DFT results

According to HSE06, BaIrIn₂ [R3m] has a computed bandgap energy of 0.00 eV.

According to HSE12s, the MgHf₄N₅(100) surface [I4/m] (10.6 Å film) has a computed bandgap energy of 0.00 eV.

According to HSEsol, the rubidium tin trichloride(100) surface [P2₁/m] (11.0 Å film) has a computed bandgap energy of 4.19 eV.

According to optB86b-vdW, a (0001) film of RuIr2Co2 (about 10 Å thick (on the ordered crystal's own axes)) has a computed bandgap energy of 0.00 eV.

At the HSE06@PBE level, an isolated sheet of CdCl2-type cadmium bromide (5 layers) shows a computed bandgap energy of 3.99 eV. When bulk CdBr2 (R-3m) is measured, the band gap is 4.5 eV.

At the HSE12s level, La₃Pt₂AuIn₃ [P6̄2m] shows a computed bandgap energy of 0.00 eV.

At the PBEsol level, wurtzite aluminum arsenide [P6₃mc] shows a computed bandgap energy of 1.61 eV. Experiment gives AlAs (F-43m) a band gap of 2.15 eV (300 K).

According to HISS, the SrIn₅(112̄0) surface [P6/mmm] (10.3 Å film) has a computed bandgap energy of 0.00 eV.

According to HSE06, Ni4Co8Pd3Pt [P3m1] has a computed bandgap energy of 0.00 eV.

According to PBEsol, the Ca₂AgIn(001) surface [Pmma] (10.5 Å film) has a computed bandgap energy of 0.00 eV.

At the r2SCAN level, Cu₃Al₃SiSe₈ [P4̄] shows a computed bandgap energy of 1.78 eV.

According to rev-vdW-DF2, the CdSbO₂Cl(010) surface [P2₁/m] (12.0 Å film) has a computed bandgap energy of 2.38 eV.

At the r2SCAN+D3(BJ) level, OsOBrCl [C2/c] shows a computed bandgap energy of 0.00 eV.

According to HSE06, a film with its surfaces parallel to the (110) planes of Sc₄PdIn₃ (about 9 Å thick (on the ordered crystal's own axes), with Tl for the outermost In) has a computed bandgap energy of 0.00 eV.

At the HSE12 level, the RbKZn₂P₂(112̄0) surface [P3̄m1] (4.0 Å film) shows a computed bandgap energy of 2.23 eV.

At the HSE03 level, NbV₂Ru₆Zn₃ [Immm] shows a computed bandgap energy of 0.00 eV.

According to vdW-DF3-opt2, the (11-20) surface of PdGaO2 [R-3m] (5.9 Å film) has a computed bandgap energy of 0.19 eV.

At the PBEsol level, the Y₃Ni₂Si₂(100) surface [Immm] (8.0 Å film) shows a computed bandgap energy of 0.00 eV.

At the HSEsol level, the (100) surface of ScCo4Sb2 [P42/mnm] (3.6 Å film) shows a computed bandgap energy of 0.00 eV.

At the PBEsol level, Sc₆CuAuAl₄ [I4/mmm] shows a computed bandgap energy of 0.00 eV.

According to r2SCAN, the (010) surface of Cu2HgGeSSe3 [Cm] (16.1 Å film) has a computed bandgap energy of 0.49 eV.

At the PBEsol level, TaNbVGe₂ [Pmc2₁] shows a computed bandgap energy of 0.00 eV.

At the HSE12+SOC level, InAlTe3 [P21/c] shows a computed bandgap energy of 1.48 eV.

According to HSE06, the TiIr(010) surface [Cmcm] (4.1 Å film) has a computed bandgap energy of 0.00 eV. Experimentally, bulk TiIr (phase not stated) has a band gap of 0 eV (a metal, no gap).

According to HSE06, orthorhombic zinc tin nitride [Pna2₁] has a computed bandgap energy of 1.36 eV.

At the HSE06 level, the (001) surface of PtNi2 [I41/amd] (5.5 Å film) shows a computed bandgap energy of 0.00 eV.

At the HSE12+SOC level, a film with its surfaces parallel to the (100) planes of Na₂Tl₃Br₅ (about 13 Å thick (on the ordered crystal's own axes), with In for the outermost Tl) shows a computed bandgap energy of 3.39 eV.

At the LDA level, the Mg₃NiIn₃Ge₂(101̄0) surface [P6̄2m] (12.5 Å film) shows a computed bandgap energy of 0.00 eV.

According to rev-vdW-DF2, the Pt₃Pd₂(110) surface [I4/mmm] (7.8 Å film) has a computed bandgap energy of 0.00 eV.

At the evGW0@r2SCAN level, Pb₃STeSe [C2] shows a computed bandgap energy of 0.64 eV.

At the PBEsol level, CuHg₂AlS₄ [I4̄] shows a computed bandgap energy of 0.23 eV.

At the HSE06 level, TaIrNiZn [I-4m2] shows a computed bandgap energy of 0.00 eV.